We ran r²SCAN on Se2SnTe2Zn2 (space group P2) and found that its theoretical band gap is 0.19 eV.

We ran r²SCAN on CsRbK2ZnAs2 (space group R3m) and found that its crystallographic density Dx is 3.013 g/cm3, its average nearest-neighbour interatomic distance is 3.013 angstrom, its a is 5.849 angstrom, its c is 28.56 angstrom and its average of the 2 shortest interatomic distances from the Zn site is 2.285 angstrom.

We ran r²SCAN on Rb2ScSe4Y (space group P2/m) (remark: doubtful) and found that its average electron effective mass is 0.68 m0.

When AuI (space group C2/m) is calculated with rVV10, the a is 7.688 angstrom, the length of lattice vector b is 5.902 angstrom, the c is 6.379 angstrom, the crystallographic density Dx is 7.519 g/cm3, the average nearest-neighbour interatomic distance is 2.668 angstrom and the β (conventional cell) is 98.75 °. Experimentally, AuI (P42/ncm) has a density of 8.25 g/cm³ (293 K, pycnometry).

When InSSe (space group P21/c) is calculated with PBEsol, the theoretical lowest direct band-gap energy E_dir is 1.480 eV.

We ran r²SCAN on MgYCu2 (space group Fm-3m) and found that its cell volume per atom is 18.1 Å³ per atom.

When ordered SnCd2Se0.5Te2.5 (space group P3m1) (on the lattice of Sn2Ge4SeTe5) is calculated with PBEsol, the average nearest-neighbour interatomic distance is 2.980 angstrom and the average of the 6 shortest interatomic distances from the Cd site is 2.982 angstrom.

When InPSSn (space group R3m) is calculated with PET-OMat-S (machine-learned potential) (remark: without LO-TO splitting), the top zone-centre optical mode is 266 1/cm.

When NbNiSi (space group I4/mmm) is calculated with MS2, the density of electronic states g(E) within roughly 0.2 eV on either side of the Fermi level is 0.658 states/eV per atom.

When S8Ta2VW (space group Pmm2) is calculated with r²SCAN+D3(BJ), the magnetic moment is 0.16 μ_B/atom.

We ran WC on Cu2RhW (space group P4/mmm) and found that its theoretical band gap is 0.00 eV.

When B20 AlPt is calculated with optPBE-vdW, the lowest zone-centre optic mode frequency (negative when imaginary) is 87.24 1/cm.

We ran r²SCAN on Cu2ScTi (space group Pmma) (remark: doubtful: it includes the strain energy of another functional's geometry) and found that its E_form is -0.15 eV/atom.

When CHfNbSn (space group P-6m2) is calculated with HSE06, the density of electronic states g(E) within roughly 0.2 eV on either side of the Fermi level is 0.475 states/eV per atom.

When As2Mo (space group C2/m) (+4.5% shear strain between [001] and [010]) is calculated with r²SCAN (remark: without LO-TO splitting), the top zone-centre optical mode is 304 1/cm.

We ran MACE-MPA-0 (machine-learned potential) on Ag8Re (space group I4/mmm) and found that its cell volume per atom is 17.7 Å³ per atom.

When Cu3Ir2Mo3 (space group Amm2) is calculated with r²SCAN-L (remark: doubtful: it includes the strain energy of another functional's geometry), the E_form is 0.15 eV/atom.

When B2NiY (space group Amm2) (+2.25% uniaxial strain along [100]) is calculated with CHGNet 0.3.0 (machine-learned potential), the cell volume per atom is 13.8 Å³ per atom.

We ran r²SCAN on α-O2Te (-1.2% uniaxial strain along [100]) and found that its strain energy per atom is 0.063 meV per atom and its stress along the uniaxial loading direction (positive for tension) is -0.119 GPa.

We ran r²SCAN on Ga2N3Sc (space group Immm) and found that its crystallographic density Dx is 6.160 g/cm3, its average nearest-neighbour interatomic distance is 2.111 angstrom, its a is 3.049 angstrom, its length of lattice vector b is 4.422 angstrom, its c is 9.055 angstrom and its average of the 6 shortest interatomic distances from the Ga site is 2.148 angstrom.

When ordered Sn0.25Si0.75 (space group Cm) (+3% biaxial strain in the (001) plane, other dimensions held) is calculated with PBEsol, the theoretical lowest direct band-gap energy E_dir is 0.513 eV.

We ran ωB97X on Ge3SSe2 (space group P-1) (remark: doubtful: it includes the strain energy of another functional's geometry) and found that its mixing enthalpy with respect to R-3m GeSe and R-3m GeS is 0.960 meV per atom.

When O12V6W (space group R-3) is calculated with HSE06, the cell volume per atom is 10.1 Å³ per atom.

We ran GW (G0W0 from r²SCAN) on Cd3Mg3Se2Te4 (space group P3m1) (+1% biaxial strain in the (0001) plane, other dimensions held) and found that its theoretical lowest direct band-gap energy E_dir is 2.039 eV.